| Compound | Space group | Case | Method | Remark | Result |
|---|---|---|---|---|---|
| CdPt₃O₆ | Cmmm | (021)-oriented surface, on: cation | r2SCAN | - | energy of adsorption of H₂O at a metal or metalloid ion site -1.16 eV; energy of adsorption of NH₃ at a metal or metalloid ion site -1.82 eV; relative energy of adsorption ΔE_ad(H₂O) − ΔE_ad(NH₃) at a surface metal or metalloid ion 0.66 eV |
| YRhO₃ | Pnma | (112)-oriented surface, on: cation | r2SCAN | with the H2O split | energy of adsorption of H₂O at a metal or metalloid ion site -2.66 eV; relative energy of adsorption ΔE_ad(H₂O) − ΔE_ad(NH₃) at a surface metal or metalloid ion -0.74 eV |
| Mn₃₅Sb₂O₄₀ | P1̄ | (001)-oriented surface, on: cation | r2SCAN+U | with the H2O split | energy of adsorption of H₂O at a metal or metalloid ion site -0.79 eV; relative energy of adsorption ΔE_ad(CO) − ΔE_ad(H₂O) at a surface metal or metalloid ion 0.47 eV |
| Na₃CuNb₂Sb₂O₁₂ | R3̄ | (0001)-oriented surface | r2SCAN | - | energy of adsorption of H₂O at a metal or metalloid ion site -0.63 eV; energy of adsorption of CO at a metal or metalloid ion site -0.20 eV; relative energy of adsorption ΔE_ad(CO) − ΔE_ad(H₂O) at a surface metal or metalloid ion 0.43 eV |
| AgSbTeO₆ | P312 | (0001)-oriented surface, on: cation | r2SCAN | - | energy of adsorption of H₂O at a metal or metalloid ion site -0.77 eV; energy of adsorption of NH₃ at a metal or metalloid ion site -1.08 eV; relative energy of adsorption ΔE_ad(H₂O) − ΔE_ad(NH₃) at a surface metal or metalloid ion 0.30 eV |
| CrTi(BO₃)₂ | R3̄ | (100)-oriented surface, on: cation, u: Ti 2 | r2SCAN+U with 2 eV on Ti | - | energy of adsorption of H₂O at a metal or metalloid ion site -1.24 eV; energy of adsorption of NH₃ at a metal or metalloid ion site -1.46 eV; relative energy of adsorption ΔE_ad(H₂O) − ΔE_ad(NH₃) at a surface metal or metalloid ion 0.22 eV |
| HfTiO4 | Pca21 | (100) surface | r2SCAN | with the H2O split | energy of adsorption of H₂O at a metal or metalloid ion site -1.88 eV; relative energy of adsorption ΔE_ad(H₂O) − ΔE_ad(NH₃) at a surface metal or metalloid ion -0.27 eV |
| MnAs2O6 | P-31m | (0001) surface, on: cation | r2SCAN+U | - | energy of adsorption of H₂O at a metal or metalloid ion site -1.22 eV; energy of adsorption of NH₃ at a metal or metalloid ion site -1.39 eV; relative energy of adsorption ΔE_ad(H₂O) − ΔE_ad(NH₃) at a surface metal or metalloid ion 0.17 eV |
| dititanium trioxide | Immm | (103)-oriented surface, on: cation, u: Ti 2.5 | r2SCAN+U with 2.5 eV on Ti | with the H2O split | energy of adsorption of H₂O at a metal or metalloid ion site -0.98 eV; relative energy of adsorption ΔE_ad(CO) − ΔE_ad(H₂O) at a surface metal or metalloid ion 0.24 eV |
| Sr₂MnSn₂O₈ | C2/m | (100)-oriented surface | r2SCAN+U | - | energy of adsorption of H₂O at a metal or metalloid ion site -1.15 eV; energy of adsorption of NH₃ at a metal or metalloid ion site -0.86 eV; relative energy of adsorption ΔE_ad(H₂O) − ΔE_ad(NH₃) at a surface metal or metalloid ion -0.28 eV |
| tungstia | P2₁3 | (100)-oriented surface, on: cation | r2SCAN+U | with the H2O split | energy of adsorption of H₂O at a metal or metalloid ion site -1.20 eV; relative energy of adsorption ΔE_ad(H₂O) − ΔE_ad(NH₃) at a surface metal or metalloid ion 0.38 eV |
| α-PbO2-type titanium(IV) oxide | - | (010)-oriented surface, on: cation | r2SCAN | - | energy of adsorption of H₂O at a metal or metalloid ion site -1.13 eV; energy of adsorption of NH₃ at a metal or metalloid ion site -1.21 eV; relative energy of adsorption ΔE_ad(H₂O) − ΔE_ad(NH₃) at a surface metal or metalloid ion 0.08 eV |